DFT results

At the phonons at Γ and the response to a field (r²SCAN+rVV10) level, Bi4Se3Te3 (R3m, No. 160) shows a static dielectric constant εs (AMSET input) of 61.5 and an effective polar-optical-phonon (POP) energy of 18 meV. At the phonons at Γ and the response to a field (r²SCAN) level, Ba2Sb2Zn (Ibam, No. 72) shows a static dielectric constant εs (AMSET input) of 19.2 and an effective polar-optical-phonon (POP) energy of 17 meV.